DFT results

Calculations on Eu2Zn7Al [P-4m2] (+2% uniaxial strain along [110], other dimensions held) with DFT (PBEsol) yield a net magnetic moment of 1.4 μB/atom.
Calculations on ULi3O4 [P2/c, No. 13] with PBEsol0 yield a net magnetic moment of 0.1 μB/atom.
With DFT (r2SCAN), we obtain for In3VO6 [R3, No. 146] (ferromagnetic configuration) a net magnetic moment of 0.2 μB/atom.
With HSE12s, we obtain for OsBaSbO6 [P312, No. 149] a net magnetic moment of 0.3 μB/atom.
With DFT (r2SCAN), we obtain for CrNaS2 [P-3m1, No. 164] (constrained to the NaCrSe2 lattice) a net magnetic moment of 0.8 μB/atom.
With DFT-LDA, we obtain for GaIr2U2 [P4/mbm, No. 127] a net magnetic moment of 0.0 μB/atom.
With DFT (r2SCAN), we obtain for MoV2O6 [P-31m, No. 162] (under biaxial strain of +2.4% in the (0001) plane) a net magnetic moment of 0.4 μB/atom.
Calculations on Mn6S4SeTe [Cm] with DFT-LDA (remark: not the ground state) yield a net magnetic moment of 2.4 μB/atom.